DFT results

formula & system & functional & remark & result \\
\hline
defect complex V_O + 2 H near the heterointerface of an amorphous HfO$_2$ film on amorphous Al$_2$O$_3$ & 0.1 Å into the amorphous Al2O3 from interface 1 & r2SCAN & one site in one model; one charge is only metastable; includes a wider rearrangement of the stack; the same calculation in HSE06 missed its lab check & transition level above valence band of amorphous HfO2 (+2/+1) 4.47 eV \\
V_O + Cl near the interface of a-HfO$_2$ on a-SiO$_2$ & 1.2 Å into the amorphous HfO2 from interface 1 & HSE06 & one site in one model; a metastable level; the glass itself may hold the carrier; includes a wider rearrangement of the stack; this method missed its lab check & transition level above valence band of amorphous HfO2 (+1/0) 4.98 eV \\